DFT results

compound & space group & case & functional & mean lattice thermal conductivity in r2SCAN at 300 K [W/(m K)] \\
\hline
Ir1 S1 Sb1 & Pmn2₁ & temperature: 300 & Boltzmann equation in r²SCAN & 25.9 \\